compound; space group; case; theory; remark; theoretical VBM–CBM gap [eV]; experimental value
Cs2TlAs; P21/m; -; WC; doubtful: the gap is so narrow that the bands may be crossed or inverted; 0.11; -
SrCu2As2; -; slab cut parallel to the (100) plane, ca. 11 Å thick, in the ordered crystal's own setting, outermost Cu sites occupied by Pd; HISS; -; 0.00; -
CdMn2Br6; P-31m; -; LDA; -; 1.32; -
C40 TaGe2; -; (0001)-oriented surface, 4.5-Å-thick slab; GGA-PBEsol; -; 0.00; bulk TaGe2 (C40, P6222): band gap = 0 eV (a metal, no gap)